Calculated properties

1. tetragonal (P42/nmc) phase of Hf₀.₅Zr₀.₅O₂ doped with Sr on 3.12% of cation sites, with 1.56% of the O sites vacant for charge compensation, coherent with the (111) plane of the polar phase at -3% biaxial strain, in its own most stable orientation, one SQS supercell (Zr₁₆Hf₁₅SrO₆₃): HSE06 on r²SCAN+rVV10 geometries (remark: not checked against measurements; the tetragonal cell is distorted, and is tetragonal only on average) calculated Eg (counting any defect levels) 5.41 eV
2. bare TiN(100), bis(ethylcyclopentadienyl)ruthenium adsorbed on a full inhibitor layer of acetic acid (bound by AcOH → C2H3O2* + ½ H2; 5.6 per nm²), 1.78 nm² cell, gas at 10 Pa: transition-state theory on rev-vdW-DF2//r²SCAN+rVV10 (remark: not checked against measurements; with estimated vibrations) lg θeq for molecular adsorption at 250 °C, with no reactions considered -10.6